Relaxed structures from a DFT study of SiI2 adsorbed on Ru/Si-terminated CsCl-type RuSi(110) precovered with 14.4 F per nm²

They can include metastable forms and reference structures, such as a clean host or a free molecule. Learned potentials proposed many of the starting structures, and made any amorphous part.

A slab (F14I2Ru32Si33), relaxed in rev-vdW-DF2 with the first 32 atoms held:
81
Lattice="10.1525 0 0 -3.3842 9.5719 0 0 0 22.5" pbc="T T F"
Ru 0.846 1.196 6
Si 3.384 1.196 6
Ru 5.922 1.196 6
Si 8.46 1.196 6
Si 0 3.59 6
Ru 2.538 3.59 6
Si 5.076 3.59 6
Ru 7.614 3.59 6
Ru -0.846 5.982 6
Si 1.692 5.982 6
Ru 4.23 5.982 6
Si 6.768 5.982 6
Si -1.692 8.375 6
Ru 0.846 8.375 6
Si 3.384 8.375 6
Ru 5.922 8.375 6
Si 0 0 8.072
Ru 2.538 0 8.072
Si 5.076 0 8.072
Ru 7.614 0 8.072
Ru -0.846 2.393 8.072
Si 1.692 2.393 8.072
Ru 4.23 2.393 8.072
Si 6.768 2.393 8.072
Si -1.692 4.786 8.072
Ru 0.846 4.786 8.072
Si 3.384 4.786 8.072
Ru 5.922 4.786 8.072
Ru -2.538 7.179 8.072
Si 0 7.179 8.072
Ru 2.538 7.179 8.072
Si 5.076 7.179 8.072
Ru 5.926 1.213 10.006
Ru 2.497 3.597 9.998
Ru 7.634 3.634 10.024
Ru 4.227 5.952 10.022
Ru 0.85 8.38 10.025
Ru 0.916 1.128 10.079
Ru -0.874 6.016 10.107
Si 3.432 8.319 10.144
Ru 5.928 8.382 10.067
Si 8.504 1.268 10.161
Si 0.039 3.531 10.232
Si 5.056 3.505 10.169
Si 1.742 5.947 10.166
Si -1.7 8.377 10.215
Si 3.413 1.167 10.259
Si 6.664 6.006 10.257
Ru 7.442 0.14 11.903
Si 0.237 7.161 11.994
Ru -0.745 2.345 12.116
Ru 3.853 2.519 12.117
Ru 5.898 4.595 12.057
Si 8.423 4.723 12.108
Ru 2.653 7.205 12.05
Ru 0.832 4.846 12.162
Ru -2.53 7.162 12.272
Si 6.444 9.412 12.327
Ru -0.571 9.346 12.375
Si 3.317 4.87 12.508
Si 1.517 2.451 13.137
F 6.034 1.153 13.287
F 4.472 7.186 13.713
Si 4.643 0.287 13.759
F 1.59 0.874 13.854
F 5.847 9.464 13.918
Si 6.035 6.726 13.985
F 3.431 4.868 14.149
Si -1.191 7.69 14.132
F 5.957 5.09 14.315
F 2.089 8.558 14.306
F 8.392 2.534 14.557
F 1.49 3.04 14.669
I 0.346 5.698 14.796
F 4.342 1.157 15.075
F 6.147 7.213 15.507
F 7.291 0.737 16.048
Si 8.231 1.992 16.046
I -1.334 8.615 16.412
F -0.508 1.632 16.621
F 7.591 3.15 16.893

A slab (F14I2Ru32Si33), relaxed in rev-vdW-DF2 with the first 32 atoms held:
81
Lattice="10.1525 0 0 -3.3842 9.5719 0 0 0 22.5" pbc="T T F"
Ru 0.846 1.196 6
Si 3.384 1.196 6
Ru 5.922 1.196 6
Si 8.46 1.196 6
Si 0 3.59 6
Ru 2.538 3.59 6
Si 5.076 3.59 6
Ru 7.614 3.59 6
Ru -0.846 5.982 6
Si 1.692 5.982 6
Ru 4.23 5.982 6
Si 6.768 5.982 6
Si -1.692 8.375 6
Ru 0.846 8.375 6
Si 3.384 8.375 6
Ru 5.922 8.375 6
Si 0 0 8.072
Ru 2.538 0 8.072
Si 5.076 0 8.072
Ru 7.614 0 8.072
Ru -0.846 2.393 8.072
Si 1.692 2.393 8.072
Ru 4.23 2.393 8.072
Si 6.768 2.393 8.072
Si -1.692 4.786 8.072
Ru 0.846 4.786 8.072
Si 3.384 4.786 8.072
Ru 5.922 4.786 8.072
Ru -2.538 7.179 8.072
Si 0 7.179 8.072
Ru 2.538 7.179 8.072
Si 5.076 7.179 8.072
Ru 5.932 1.189 9.961
Ru 7.631 3.654 10.004
Ru 0.848 8.387 10.036
Si 8.403 1.254 10.123
Ru 2.505 3.59 10.124
Ru 4.259 5.926 10.076
Ru -0.875 6.025 10.104
Si -1.662 8.349 10.13
Ru 5.969 8.429 10.052
Si 3.501 1.16 10.241
Si 0.036 3.487 10.184
Si 5.165 3.621 10.168
Si 1.718 5.942 10.157
Si 6.719 6.061 10.215
Si 3.456 8.368 10.16
Ru 1.045 1.104 10.489
Ru 7.524 0.114 11.961
Ru 9.145 2.412 11.988
Si 0.204 7.015 11.998
Ru 2.551 7.23 11.98
Ru 4.422 2.422 12.065
Ru 0.727 4.761 12.128
Si 8.424 4.802 12.1
Si 3.442 4.796 12.176
Ru 6.08 4.752 12.197
Ru -2.487 7.289 12.249
Si 6.529 9.468 12.244
Si 2.172 1.935 12.45
F 6.129 1.545 12.701
Ru 0.033 9.152 12.709
F 1.328 3.036 13.397
F 4.333 7.396 13.412
F -0.124 0.58 13.754
F 3.346 4.748 13.817
F 2.371 1.067 13.915
Si 5.913 7.146 13.873
F 8.017 2.378 14.118
Si 6.839 3.524 14.19
Si -1.139 7.602 14.181
F 3.284 9.503 14.355
F 5.601 5.675 14.514
Si 1.704 9.093 14.453
F 5.534 2.867 14.845
I 0.165 5.39 14.768
F 5.861 8.042 15.192
F 1.916 7.726 15.279
F 7.461 4.353 15.418
F 4.553 0.554 15.551
I -1.477 8.368 16.483

A slab (F14I2Ru32Si33), relaxed in rev-vdW-DF2 with the first 32 atoms held:
81
Lattice="10.1525 0 0 -3.3842 9.5719 0 0 0 22.5" pbc="T T F"
Ru 0.846 1.196 6
Si 3.384 1.196 6
Ru 5.922 1.196 6
Si 8.46 1.196 6
Si 0 3.59 6
Ru 2.538 3.59 6
Si 5.076 3.59 6
Ru 7.614 3.59 6
Ru -0.846 5.982 6
Si 1.692 5.982 6
Ru 4.23 5.982 6
Si 6.768 5.982 6
Si -1.692 8.375 6
Ru 0.846 8.375 6
Si 3.384 8.375 6
Ru 5.922 8.375 6
Si 0 0 8.072
Ru 2.538 0 8.072
Si 5.076 0 8.072
Ru 7.614 0 8.072
Ru -0.846 2.393 8.072
Si 1.692 2.393 8.072
Ru 4.23 2.393 8.072
Si 6.768 2.393 8.072
Si -1.692 4.786 8.072
Ru 0.846 4.786 8.072
Si 3.384 4.786 8.072
Ru 5.922 4.786 8.072
Ru -2.538 7.179 8.072
Si 0 7.179 8.072
Ru 2.538 7.179 8.072
Si 5.076 7.179 8.072
Ru 5.924 1.2 9.989
Ru 7.674 3.626 10.001
Ru -0.872 6.04 10.044
Ru 0.844 8.388 10.05
Ru 0.814 1.131 10.088
Ru 2.468 3.584 10.072
Si 5.185 3.576 10.097
Si 1.638 5.947 10.119
Ru 4.192 5.947 10.056
Ru 5.932 8.322 10.067
Si 3.365 1.196 10.222
Si 8.372 1.21 10.186
Si -1.698 8.343 10.168
Si -0.012 3.537 10.26
Si 6.707 5.966 10.283
Si 3.394 8.383 10.296
Ru 4.283 2.471 11.92
Si 6.737 9.541 12.046
Ru 6.056 4.592 12.064
Si 3.246 4.683 12.114
Ru 2.434 7.005 12.11
Si -0.005 7.274 12.084
Ru 4.39 9.529 12.13
Ru 0.62 4.887 12.198
Ru 8.983 2.433 12.294
Ru -2.475 7.144 12.327
Ru -0.8 9.525 12.306
Si 8.358 4.725 12.932
F 5.603 1.093 13.126
F 1.934 1.915 13.336
F 4.487 7.399 13.446
Si 0.666 2.933 13.584
F 3.479 3.98 13.634
Si 4.292 0.386 13.926
Si 5.958 6.762 13.92
Si -1.845 8.471 14.229
F 5.548 5.222 14.301
F 7.661 0.324 14.46
Si 8.051 1.932 14.46
I 1.477 6.09 14.474
F 8.377 4.836 14.575
F 0.512 0.062 14.756
F 6.664 2.666 14.802
F 1.763 8.954 14.835
F 3.889 1.508 14.991
F 0.857 3.141 15.154
F 5.977 7.359 15.411
F 8.829 2.024 15.847
I -1.031 7.808 16.459

A slab (F14I2Ru32Si33), relaxed in rev-vdW-DF2 with the first 32 atoms held:
81
Lattice="10.1525 0 0 -3.3842 9.5719 0 0 0 22.5" pbc="T T F"
Ru 0.846 1.196 6
Si 3.384 1.196 6
Ru 5.922 1.196 6
Si 8.46 1.196 6
Si 0 3.59 6
Ru 2.538 3.59 6
Si 5.076 3.59 6
Ru 7.614 3.59 6
Ru -0.846 5.982 6
Si 1.692 5.982 6
Ru 4.23 5.982 6
Si 6.768 5.982 6
Si -1.692 8.375 6
Ru 0.846 8.375 6
Si 3.384 8.375 6
Ru 5.922 8.375 6
Si 0 0 8.072
Ru 2.538 0 8.072
Si 5.076 0 8.072
Ru 7.614 0 8.072
Ru -0.846 2.393 8.072
Si 1.692 2.393 8.072
Ru 4.23 2.393 8.072
Si 6.768 2.393 8.072
Si -1.692 4.786 8.072
Ru 0.846 4.786 8.072
Si 3.384 4.786 8.072
Ru 5.922 4.786 8.072
Ru -2.538 7.179 8.072
Si 0 7.179 8.072
Ru 2.538 7.179 8.072
Si 5.076 7.179 8.072
Ru 5.924 1.174 9.958
Ru 7.63 3.623 9.962
Ru 4.242 5.941 10.012
Ru 0.846 8.402 10.049
Ru 2.48 3.59 10.113
Si 5.127 3.553 10.105
Ru -0.863 6.042 10.059
Si 3.437 8.341 10.134
Ru 5.982 8.399 10.054
Si 3.458 1.139 10.23
Si 8.396 1.266 10.187
Si -0.012 3.639 10.162
Si 1.707 5.95 10.153
Si 6.721 6.004 10.245
Si -1.697 8.337 10.222
Ru 0.986 1.12 10.472
Ru 4.28 2.398 12.039
Ru 5.961 4.656 12.019
Si 0.199 7.134 11.964
Ru 2.625 7.173 11.988
Ru 4.203 9.57 11.957
Ru 9.079 2.55 12.062
Si 3.459 4.793 12.18
Ru 0.722 4.877 12.163
Si 6.577 9.427 12.243
Ru 7.597 7.145 12.319
Si 2 2.054 12.449
Ru -0.433 9.259 12.603
Si -1.692 4.851 12.809
F 6.082 1.396 12.892
F 1.183 3.161 13.427
F 4.279 6.963 13.507
Si 7.331 2.38 13.587
F -0.159 0.589 13.726
F 3.499 4.474 13.816
F 2.119 1.194 13.948
F 6.185 3.47 14.045
Si 5.875 7.039 14.007
Si -1.255 7.627 14.213
F 2.674 8.918 14.176
Si 1.16 9.494 14.399
F 8.4 4.587 14.455
I 0.909 5.989 14.683
F 4.618 1.466 14.863
F 7.635 1.66 14.972
F 5.909 5.811 15.031
F 5.585 8.286 14.978
F 0.925 8.85 15.858
I -1.899 7.994 16.55

A slab (F14I2Ru32Si33), relaxed in rev-vdW-DF2 with the first 32 atoms held:
81
Lattice="10.1525 0 0 -3.3842 9.5719 0 0 0 22.5" pbc="T T F"
Ru 0.846 1.196 6
Si 3.384 1.196 6
Ru 5.922 1.196 6
Si 8.46 1.196 6
Si 0 3.59 6
Ru 2.538 3.59 6
Si 5.076 3.59 6
Ru 7.614 3.59 6
Ru -0.846 5.982 6
Si 1.692 5.982 6
Ru 4.23 5.982 6
Si 6.768 5.982 6
Si -1.692 8.375 6
Ru 0.846 8.375 6
Si 3.384 8.375 6
Ru 5.922 8.375 6
Si 0 0 8.072
Ru 2.538 0 8.072
Si 5.076 0 8.072
Ru 7.614 0 8.072
Ru -0.846 2.393 8.072
Si 1.692 2.393 8.072
Ru 4.23 2.393 8.072
Si 6.768 2.393 8.072
Si -1.692 4.786 8.072
Ru 0.846 4.786 8.072
Si 3.384 4.786 8.072
Ru 5.922 4.786 8.072
Ru -2.538 7.179 8.072
Si 0 7.179 8.072
Ru 2.538 7.179 8.072
Si 5.076 7.179 8.072
Ru 5.926 1.214 10.007
Ru 2.497 3.596 9.997
Ru 7.633 3.634 10.024
Ru 4.226 5.951 10.023
Ru 0.849 8.378 10.025
Ru 0.916 1.128 10.079
Ru -0.874 6.015 10.108
Si 3.432 8.318 10.143
Ru 5.927 8.381 10.067
Si 8.502 1.266 10.161
Si 0.038 3.529 10.233
Si 5.056 3.504 10.168
Si 1.741 5.946 10.166
Si -1.701 8.375 10.216
Si 3.414 1.163 10.256
Si 6.663 6.004 10.258
Ru 7.44 0.137 11.903
Si 0.237 7.158 11.994
Ru -0.748 2.343 12.116
Ru 3.839 2.519 12.115
Ru 5.896 4.593 12.058
Si 8.423 4.723 12.109
Ru 2.652 7.205 12.05
Ru 0.834 4.842 12.162
Ru -2.532 7.16 12.272
Si 6.44 9.41 12.329
Ru -0.573 9.344 12.375
Si 3.319 4.874 12.511
Si 1.509 2.444 13.141
F 6.032 1.15 13.285
F 4.47 7.184 13.715
Si 4.642 0.287 13.757
F 1.587 0.868 13.858
F 5.843 9.46 13.919
Si 6.034 6.723 13.986
Si -1.192 7.688 14.132
F 3.43 4.867 14.152
F 5.957 5.087 14.317
F 2.086 8.558 14.308
F 8.385 2.532 14.551
F 1.481 3.037 14.672
I 0.345 5.696 14.795
F 4.338 1.159 15.071
F 6.147 7.211 15.508
F 7.283 0.742 16.048
Si 8.23 1.991 16.041
I -1.332 8.61 16.413
F -0.508 1.622 16.608
F 7.602 3.153 16.892

A slab (F14Ru32Si32), relaxed in rev-vdW-DF2 with the first 32 atoms held:
78
Lattice="10.1525 0 0 -3.3842 9.5719 0 0 0 22.5" pbc="T T F"
Ru 0.846 1.196 6
Si 3.384 1.196 6
Ru 5.922 1.196 6
Si 8.46 1.196 6
Si 0 3.59 6
Ru 2.538 3.59 6
Si 5.076 3.59 6
Ru 7.614 3.59 6
Ru -0.846 5.982 6
Si 1.692 5.982 6
Ru 4.23 5.982 6
Si 6.768 5.982 6
Si -1.692 8.375 6
Ru 0.846 8.375 6
Si 3.384 8.375 6
Ru 5.922 8.375 6
Si 0 0 8.072
Ru 2.538 0 8.072
Si 5.076 0 8.072
Ru 7.614 0 8.072
Ru -0.846 2.393 8.072
Si 1.692 2.393 8.072
Ru 4.23 2.393 8.072
Si 6.768 2.393 8.072
Si -1.692 4.786 8.072
Ru 0.846 4.786 8.072
Si 3.384 4.786 8.072
Ru 5.922 4.786 8.072
Ru -2.538 7.179 8.072
Si 0 7.179 8.072
Ru 2.538 7.179 8.072
Si 5.076 7.179 8.072
Ru 0.883 1.205 9.972
Ru 5.955 1.204 10.008
Ru 7.659 3.612 10.044
Ru -0.853 6.005 10.004
Ru 0.864 8.398 10.04
Si 8.506 1.241 10.107
Ru 2.558 3.623 10.071
Ru 4.202 5.964 10.108
Si -1.716 8.38 10.093
Ru 5.921 8.398 10.072
Si 0.066 3.574 10.183
Si 1.659 6.003 10.163
Si 6.685 6.008 10.21
Si 3.376 1.222 10.28
Si 5.125 3.54 10.27
Si 3.413 8.363 10.352
Ru 7.636 0.276 12.012
Ru -0.581 2.274 12.043
Si -0.067 7.27 12.035
Si 8.48 4.651 12.085
Ru 0.668 4.914 12.08
Ru 2.449 7.118 12.115
Ru 7.643 7.069 12.112
Ru -0.965 9.541 12.106
Ru 4.081 2.41 12.235
Ru 6.089 4.615 12.212
Si 3.579 4.712 12.158
Si 6.74 9.323 12.438
F 5.785 1.099 12.668
Si 1.723 2.374 13.138
F 3.272 5.557 13.585
F 7.953 2.024 13.889
F 1.445 3.895 13.894
F 1.744 8.302 13.944
F 9.756 0.042 14.032
F 4.73 7.705 13.959
Si 6.965 3.344 14.08
Si 6.211 7.023 14.051
Si 0.299 9.161 14.136
F 5.662 5.476 14.354
F 1.701 1.639 14.59
F 4.231 0.837 14.962
F 7.977 4.248 14.95
F 5.864 2.846 15.109
F -0.448 8.236 15.204
F 6.817 7.375 15.473
